DFT results

Calculations on the (10-10) trigonal NbZr2C2N surface (P-3m1) (11.2 Å thick layer) with GGA-PBEsol yield a surface energy per unit area of 3.6 J m⁻².
Calculations on the (11-20) trigonal AlGa3As3Sb surface (P3m1) (6.2 Å thick layer) with PET-OMAD-S (machine-learned potential) yield a surface energy per unit area of 0.6 J m⁻².
With GGA-PBE, we obtain for the (10-10) hexagonal tungsten mononitride surface (P63mc) (5.1 Å thick layer) a surface energy per unit area of 1.0 J m⁻².
Calculations on the (11-20) ferroelectric lithium niobate surface (5.1 Å thick layer) with GGA-PBEsol yield a surface energy per unit area of 0.9 J m⁻².
With Stillinger-Weber (force field), we obtain for the (11-20) hexagonal zinc telluride surface (P63mc) (6.4 Å thick layer) a surface energy per unit area of 0.7 J m⁻². Experimentally, ZnTe (F-43m) has a surface energy of 0.56 J/m² ((110) face, fracture energy, fracture experiments).
Calculations on the (11-20) rhombohedral TaTiCN surface (R3m) (7.7 Å thick layer) with r²SCAN (remark: doubtful: it includes the strain energy of another functional's geometry) yield a surface energy per unit area of 3.2 J m⁻².
Calculations on the (001) fcc ruthenium surface (3.8 Å thick layer) with PET-OMAD-S (machine-learned potential) yield a surface energy per unit area of 3.0 J m⁻².
With PBE+D3(BJ), we obtain for the (100) surface of BaCdSbF (P4/nmm) (7.0 Å film) (remark: doubtful: it includes the strain energy of another functional's geometry) a surface energy per unit area of 0.7 J m⁻².
With MEAM (force field), we obtain for the (010) monoclinic FeCo surface (P21/m) (10.0 Å thick layer) a surface energy per unit area of 2.2 J m⁻².
Calculations on the (111) CaF2-type cobalt disilicide surface (18.4 Å thick layer) with r²SCAN yield a surface energy per unit area of 1.7 J m⁻².
Calculations on the (001) monoclinic ZnSnSi2O6 surface (C2/c) (7.7 Å thick layer) with PET-OMAD-S (machine-learned potential) yield a surface energy per unit area of 0.8 J m⁻².
Calculations on the (11-20) trigonal Si2CGe surface (P3m1) (3.4 Å thick layer) with GGA-PBE (remark: doubtful: it includes the strain energy of another functional's geometry) yield a surface energy per unit area of 0.3 J m⁻².
With GGA-PBE, we obtain for the (100) surface of GaNO4 (I-4) (4.5 Å film) (remark: doubtful: it includes the strain energy of another functional's geometry) a surface energy per unit area of -0.5 J m⁻².
With r²SCAN, we obtain for the (100) monoclinic V2Ti2CN surface (C2/m) (10.2 Å thick layer) (remark: doubtful: it includes the strain energy of another functional's geometry) a surface energy per unit area of 2.5 J m⁻².
Calculations on the (10-10) trigonal Sn2CuAu surface (P-3m1) (11.0 Å thick layer) with GGA-PBEsol yield a surface energy per unit area of 0.8 J m⁻².
Calculations on the (001) monoclinic Zn2Te3O8 surface (C2/c) (11.5 Å thick layer) with MACE-MPA-0 (machine-learned potential) yield a surface energy per unit area of 0.3 J m⁻².
With TPSS, we obtain for the (110) zinc-blende indium nitride surface (12.5 Å thick layer) (remark: doubtful: it includes the strain energy of another functional's geometry) a surface energy per unit area of 1.3 J m⁻².
With GGA-PBE, we obtain for the (110) L10 FeNi surface (P4/mmm) (10.5 Å thick layer) (remark: doubtful: it includes the strain energy of another functional's geometry) a surface energy per unit area of 2.4 J m⁻².
Calculations on the (10-11) surface of hcp Rh (P63/mmc) (8.2 Å film) with RPBE (remark: doubtful: it includes the strain energy of another functional's geometry) yield a surface energy per unit area of 1.8 J m⁻².
Calculations on the (100) bct tin surface (I4/mmm) (9.9 Å thick layer) with GGA-PBE (remark: doubtful: it includes the strain energy of another functional's geometry) yield a surface energy per unit area of 0.4 J m⁻². Experimentally, Sn (I41/amd) has a mean surface energy of 0.685 J/m² (in Sn vapour, wire stretching).
With GGA-PBEsol, we obtain for the (111) NaTl-type ZnLi surface (Fd-3m) (7.0 Å thick layer) a surface energy per unit area of 0.8 J m⁻².
Calculations on the (001) orthorhombic MoGeSi surface (Cmcm) (7.0 Å thick layer) with GGA-PBE yield a surface energy per unit area of 1.8 J m⁻².
With GGA-PBE, we obtain for the (11-20) surface of L11 PtCu (R-3m) (6.8 Å film) a surface energy per unit area of 1.9 J m⁻².
Calculations on the (101) tetragonal zirconium dioxide surface (P42/nmc) (11.8 Å thick layer) with GGA-PBE (remark: doubtful: it includes the strain energy of another functional's geometry) yield a surface energy per unit area of 0.9 J m⁻². Measurements on ZrO2 (tetragonal, P42/nmc) find a mean surface energy of 0.9 J/m² (nanostructure, surface enthalpy, nanocrystalline samples, area from XRD crystallite size, oxide melt solution calorimetry).
Calculations on the (010) monoclinic Sn2Ge3S2Te3 surface (Cm) (4.1 Å thick layer) with GGA-PBEsol yield a surface energy per unit area of 0.2 J m⁻².
Calculations on the (010) monoclinic PdPtSi2 surface (P21/m) (5.3 Å thick layer) with MACE-MPA-0 (machine-learned potential) yield a surface energy per unit area of 1.4 J m⁻².
With DFT-LDA, we obtain for the (100) orthorhombic GaNi2Sb surface (Pmn21) (5.4 Å thick layer) (remark: doubtful: it includes the strain energy of another functional's geometry) a surface energy per unit area of 1.5 J m⁻².
Calculations on the (010) monoclinic HgP4 surface (P21/c) (7.8 Å thick layer) with r²SCAN yield a surface energy per unit area of 0.8 J m⁻².
Calculations on the (11-20) trigonal TiHf2CN2 surface (P3m1) (9.5 Å thick layer) with r²SCAN yield a surface energy per unit area of 3.2 J m⁻².
Calculations on the (0001) β-silicon nitride surface (P63/m) (5.9 Å thick layer) with DFT-LDA (remark: doubtful: it includes the strain energy of another functional's geometry) yield a surface energy per unit area of 3.0 J m⁻². As measured, Si3N4 (phase not stated) has a mean surface energy of 1.8 J/m² (clean powder surface).
Calculations on the (11-20) hexagonal NbTaC2 surface (P-6m2) (7.4 Å thick layer) with PET-MAD-S 1.6 (machine-learned potential) yield a surface energy per unit area of 2.7 J m⁻².
Calculations on the (10-11) trigonal titanium dioxide surface (P3221) (3.9 Å thick layer) with PET-OMAD-S+D3(BJ) (machine-learned potential) yield a surface energy per unit area of 0.6 J m⁻². In experiments on TiO2 (rutile, P42/mnm), the mean surface energy is 2.2 J/m² (anhydrous surface).